Simulation summary

Calculations on a (11-20)-oriented surface of B2PSb in R3m (film 8.6 angstroms in thickness) with HLE16 yield an ionization potential (IP) of 6.1 eV. With HSE12, we obtain for the (100) surface of Hg4ZnS5 in I-4m2 (4.1 Å film) an ionization potential (IP) of 6.2 eV. With r2SCAN+rVV10, we obtain for a (110)-oriented surface of MnCoO4 in Imma (film 4.0 angstroms in thickness) (remark: doubtful: the run may have ended in a false, metastable or unconverged electronic or spin state) an ionization potential (IP) of 6.3 eV. With WC, we obtain for a (110)-oriented surface of RbAlO2 in I-42d (film 11.9 angstroms in thickness) an ionization potential (IP) of 4.4 eV. With r2SCAN+D3(BJ), we obtain for a sheet of CuSO4 in P21/m (2 layers) (remark: not the ground state) an ionization potential (IP) of 7.7 eV. With PBEsol, we obtain for a (110)-oriented surface of CsCaBr3 in Cmcm (film 12.4 angstroms in thickness) an ionization potential (IP) of 6.4 eV. With HSE06, we obtain for a (001)-oriented surface of Mg2GeO4 in Fddd (film 10.8 angstroms in thickness) an ionization potential (IP) of 7.8 eV. With HSE06, we obtain for a (11-20)-oriented surface of Ga4AlP3As2 in R3m (film 7.8 angstroms in thickness) an ionization potential (IP) of 5.7 eV.